First-principles data

- RbCd4P3 [R-3m]: PBEsol softest optical mode frequency at q = 0 (negative if unstable) 39.20 cm^-1